{"compound": "MgZnSiO4", "space_group": "Imma", "system": "+1.2% uniaxial strain along [001]", "method": "SevenNet-0 (machine-learned potential)", "energy relative to the unstrained cell [meV/atom]": 0.803, "uniaxial stress, positive in tension [GPa]": 2.163}
{"compound": "VTiSi", "space_group": "F4̄3m, cubic", "method": "r²SCAN", "density of states within about 0.2 eV of the Fermi level [states/eV per atom]": 0.842, "mean Fermi velocity [10⁵ m/s]": 3.122, "spin polarisation near the Fermi level [%]": 5.84, "largest spin moment on one atom [μB]": 2.682}
{"compound": "AgCrF₅", "space_group": "P2₁/c, monoclinic", "method": "r²SCAN", "largest spin moment on one atom [μB]": 2.710}
{"compound": "tetragonal indium sulfide", "system": "(001) biaxial strain, ε = -0.5%", "experiment": "unstrained In2S3 (I41/amd): density 4.63 g/cm³; unstrained In2S3 (β, I41/amd): a = 10.774 Å (tetragonal face-centred cell, c/a = 3.0)", "method": "LDA", "lattice constant a [Å]": 7.529, "lattice constant c [Å]": 32.43, "density [g/cm³]": 4.709, "mean distance to the nearest neighbour [Å]": 2.493, "shortest distance from In to its first shell of neighbours [Å]": 2.453, "longest distance from In to its first shell of neighbours [Å]": 2.660}
{"compound": "MoTiSi₂", "space_group": "R3̄m, rhombohedral", "method": "PET-OMat-S (machine-learned potential)", "volume [Å³/atom]": 16.0}
{"compound": "W₂Ni₃Co₃", "space_group": "Amm2, orthorhombic", "system": "using the W₂Rh₃Co₃ cell parameters", "method": "WC", "density of states within about 0.2 eV of the Fermi level [states/eV per atom]": 0.904, "largest spin moment on one atom [μB]": 0.000}
{"compound": "InCoO₃", "space_group": "Pm3̄m, cubic", "method": "SevenNet-l3i5 (machine-learned potential)", "volume [Å³/atom]": 10.2}
{"compound": "Sr₂Zn₃O₅", "space_group": "Immm, orthorhombic", "system": "pressurized to 4 GPa", "method": "optB88-vdW", "calculated band gap [eV]": 0.71}